Calculated properties

The (001) surface plane of Rh₅CuAl₆ intermetallic in Immm, orthorhombic (slab thickness = 19.1 Å) was studied in r²SCAN, where its average nearest-neighbor distance equals 2.541 angstrom, its film thickness measured between the outermost atomic centers equals 17.20 angstrom and its shortest nearest-neighbor distance equals 2.449 angstrom.
The (110) surface plane of Rb₂PdF₃Br in Amm2, orthorhombic (slab thickness = 3.6 Å) was studied in r²SCAN, where its average nearest-neighbor distance equals 2.241 angstrom, its film thickness measured between the outermost atomic centers equals 3.268 angstrom and its shortest nearest-neighbor distance equals 1.965 angstrom.
Within r²SCAN, the (11-20) surface plane of magnesium vanadium gallium carbide (MgV₄GaC₂) in P-6m2, hexagonal (slab thickness = 5.8 Å) is found to have an average nearest-neighbor distance of 2.151 angstrom, a film thickness measured between the outermost atomic centers of 4.583 angstrom and a shortest nearest-neighbor distance of 1.888 angstrom.
Within HSE06, the (010) surface plane of magnesium lead selenide (MgPb₄Se₅) in C2/m, monoclinic (slab thickness = 8.4 Å) is found to have an average nearest-neighbor distance of 2.740 angstrom, a film thickness measured between the outermost atomic centers of 6.887 angstrom and a shortest nearest-neighbor distance of 2.597 angstrom.
Within PBEsol, the (101) surface of Zr5RuFe4 in P4/mmm (12.4 Å film) is found to have an average nearest-neighbor distance of 2.642 angstrom, a film thickness measured between the outermost atomic centers of 11.70 angstrom and a shortest nearest-neighbor distance of 2.545 angstrom.
Within r²SCAN, the (10-11) surface plane of zirconium chromium germanide (ZrCr₆Ge₆) in P6/mmm, hexagonal (slab thickness = 3.8 Å) is found to have an average nearest-neighbor distance of 2.331 angstrom, a film thickness measured between the outermost atomic centers of 4.692 angstrom and a shortest nearest-neighbor distance of 2.126 angstrom.
Within r²SCAN, the (100) surface plane of Cu₂Zn₃ intermetallic in Fdd2, orthorhombic (slab thickness = 8.7 Å) is found to have an average nearest-neighbor distance of 2.476 angstrom, a film thickness measured between the outermost atomic centers of 7.090 angstrom and a shortest nearest-neighbor distance of 2.464 angstrom.
The (110) surface plane of calcium yttrium selenide (Ca₄YSe₅) in I4/m, tetragonal (slab thickness = 13.0 Å) was studied in r²SCAN, where its average nearest-neighbor distance equals 2.856 angstrom, its film thickness measured between the outermost atomic centers equals 11.86 angstrom and its shortest nearest-neighbor distance equals 2.767 angstrom.
Within r²SCAN, the (001) surface of LaAlGe2 in Cmcm (9.4 Å film) is found to have an average nearest-neighbor distance of 2.683 angstrom, a film thickness measured between the outermost atomic centers of 7.413 angstrom and a shortest nearest-neighbor distance of 2.477 angstrom.
The (010) surface plane of Sc₂Ge₂Te₅ in Cm, monoclinic (slab thickness = 8.8 Å) was studied in r²SCAN, where its average nearest-neighbor distance equals 2.788 angstrom, its film thickness measured between the outermost atomic centers equals 6.864 angstrom and its shortest nearest-neighbor distance equals 2.697 angstrom.
The (110) surface plane of NbReS₂Te₂ in Imm2, orthorhombic (slab thickness = 5.1 Å) was studied in PBEsol, where its average nearest-neighbor distance equals 2.450 angstrom, its film thickness measured between the outermost atomic centers equals 4.501 angstrom and its shortest nearest-neighbor distance equals 2.288 angstrom.
Within r²SCAN, the (110) surface plane of Zr₂Ni₂In intermetallic in Cmmm, orthorhombic (slab thickness = 3.8 Å) is found to have an average nearest-neighbor distance of 2.538 angstrom, a film thickness measured between the outermost atomic centers of 2.100 angstrom and a shortest nearest-neighbor distance of 2.506 angstrom.
Within HSE06, the (11-20) surface of CdHg2Zn2S5 in R3m (6.0 Å film) is found to have an average nearest-neighbor distance of 2.387 angstrom, a film thickness measured between the outermost atomic centers of 4.527 angstrom and a shortest nearest-neighbor distance of 2.257 angstrom.
The (10-10) surface plane of lanthanum iridium tin germanide (La₃IrSn₃Ge₂) in P-62m, hexagonal (slab thickness = 13.2 Å) was studied in r²SCAN, where its average nearest-neighbor distance equals 2.898 angstrom and its shortest nearest-neighbor distance equals 2.735 angstrom.
Within PBEsol, the (11-20) surface plane of Ir₂CoZn intermetallic in R3m, rhombohedral (slab thickness = 4.0 Å) is found to have an average nearest-neighbor distance of 2.465 angstrom, a film thickness measured between the outermost atomic centers of 2.831 angstrom and a shortest nearest-neighbor distance of 2.267 angstrom.
The (100) surface of Zr3GeO in Cmcm (3.5 Å film) was studied in r²SCAN, where its average nearest-neighbor distance equals 2.249 angstrom, its film thickness measured between the outermost atomic centers equals 2.344 angstrom and its shortest nearest-neighbor distance equals 2.076 angstrom.
The (110) surface plane of VNiGa₂ intermetallic in P4/mmm, tetragonal (slab thickness = 3.8 Å) was studied in r²SCAN, where its average nearest-neighbor distance equals 2.443 angstrom, its film thickness measured between the outermost atomic centers equals 2.103 angstrom and its shortest nearest-neighbor distance equals 2.438 angstrom.
The (10-10) surface plane of Ni₆Ge₂Si in P-62m, hexagonal (slab thickness = 16.7 Å) was studied in PBEsol, where its average nearest-neighbor distance equals 2.325 angstrom, its film thickness measured between the outermost atomic centers equals 14.96 angstrom and its shortest nearest-neighbor distance equals 2.262 angstrom.
Within r²SCAN, the (100) surface plane of Ta₃WMo₂ intermetallic in Cmmm, orthorhombic (slab thickness = 4.6 Å) is found to have an average nearest-neighbor distance of 2.655 angstrom, a film thickness measured between the outermost atomic centers of 2.327 angstrom and a shortest nearest-neighbor distance of 2.551 angstrom.
Within HSE06, the (100) surface plane of Pb₅S₃Se₂ in C2/m, monoclinic (slab thickness = 12.2 Å) is found to have an average nearest-neighbor distance of 2.798 angstrom, a film thickness measured between the outermost atomic centers of 11.52 angstrom and a shortest nearest-neighbor distance of 2.715 angstrom.
The (101) surface plane of L10 VPt (slab thickness = 11.0 Å) was studied in r²SCAN, where its average nearest-neighbor distance equals 2.615 angstrom, its film thickness measured between the outermost atomic centers equals 8.789 angstrom and its shortest nearest-neighbor distance equals 2.580 angstrom.
Within r²SCAN, the (100) surface plane of BeZnGe₂As₄ in I-42m, tetragonal (slab thickness = 5.5 Å) is found to have an average nearest-neighbor distance of 2.339 angstrom, a film thickness measured between the outermost atomic centers of 4.316 angstrom and a shortest nearest-neighbor distance of 2.245 angstrom.
Within PBEsol, the (100) surface of HoRu2Ge2 in I4/mmm (8.4 Å film) is found to have an average nearest-neighbor distance of 2.541 angstrom, a film thickness measured between the outermost atomic centers of 6.518 angstrom and a shortest nearest-neighbor distance of 2.386 angstrom.
Within r²SCAN+D3(BJ), a 2D form of NbSeTe in R3m, rhombohedral (1-layer slab) is found to have an average nearest-neighbor distance of 2.667 angstrom, a separation of the outermost nuclei along the surface normal of 3.469 angstrom and an a-axis lattice constant of 3.583 angstrom.
A (10-10) slab of LaScPd₂Ga₂ intermetallic (approx. thickness 12 Å, In instead of the outermost Ga) was studied in PBEsol, where its average nearest-neighbor distance equals 2.700 angstrom, its separation of the outermost nuclei along the surface normal equals 10.93 angstrom and its nearest-neighbour distance from a substitution site to the rest of the slab equals 2.712 angstrom.
Within r²SCAN, the (0001) surface plane of Ni₂ZnAl₂ intermetallic in P-3m1, trigonal (slab thickness = 4.9 Å) is found to have an average nearest-neighbor distance of 2.405 angstrom, a film thickness measured between the outermost atomic centers of 3.188 angstrom and a shortest nearest-neighbor distance of 2.395 angstrom.
Within r²SCAN, the (10-10) surface plane of Mg₇In₂ intermetallic in P-31m, trigonal (slab thickness = 9.5 Å) is found to have an average nearest-neighbor distance of 3.124 angstrom, a film thickness measured between the outermost atomic centers of 7.826 angstrom and a shortest nearest-neighbor distance of 3.116 angstrom.
Within PBEsol, a (001) slab of MgIn₈ intermetallic (approx. thickness 10 Å, Al instead of the outermost In) is found to have an average nearest-neighbor distance of 2.984 angstrom, a separation of the outermost nuclei along the surface normal of 7.465 angstrom and a nearest-neighbour distance from a substitution site to the rest of the slab of 3.053 angstrom.
Within r²SCAN, the (0001) surface of CaAu3Zn3 in P63/m (6.3 Å film) is found to have an average nearest-neighbor distance of 2.614 angstrom, a film thickness measured between the outermost atomic centers of 5.437 angstrom and a shortest nearest-neighbor distance of 2.506 angstrom.
Within r²SCAN, the (001) surface plane of nickel tin arsenide (Ni₅SnAs₂) in Immm, orthorhombic (slab thickness = 11.1 Å) is found to have an average nearest-neighbor distance of 2.366 angstrom, a film thickness measured between the outermost atomic centers of 10.16 angstrom and a shortest nearest-neighbor distance of 2.301 angstrom.
Within r²SCAN, the (10-10) surface plane of NiAs-type palladium monotelluride (slab thickness = 7.2 Å) is found to have an average nearest-neighbor distance of 2.733 angstrom, a film thickness measured between the outermost atomic centers of 5.765 angstrom and a shortest nearest-neighbor distance of 2.716 angstrom.
Within HSE06, the (110) surface of Cs4TlCl5 in I4 (15.1 Å film) is found to have an average nearest-neighbor distance of 3.304 angstrom, a film thickness measured between the outermost atomic centers of 13.74 angstrom and a shortest nearest-neighbor distance of 3.094 angstrom.